Computed values

PET-OMAD-S (machine-learned potential) gives LiCu2VSe4 (P-42m) a GH of 9.76 GPa, an aggregate Young's modulus Y (VRH) of 25.60 GPa, an elastic constant C11 of 65.95 GPa, an elastic constant C12 of 13.26 GPa, an elastic constant C13 of 6.53 GPa and an elastic constant C33 of 33.17 GPa.

r²SCAN gives BaCu2Si (R-3m, No. 166) a density of electronic states g(E) within roughly 0.2 eV on either side of the Fermi level of 0.403 states/eV per atom, a mean Fermi velocity ⟨vF⟩ of 5.874 10⁵ m/s, a ħω_p (directional average) of 4.569 eV, an intraband plasma frequency ωp (E ∥ ab) of 5.265 eV, a c-axis Drude plasma frequency of 2.678 eV and a ρ × λ (directional average) of 17.14 10⁻¹⁶ Ω m².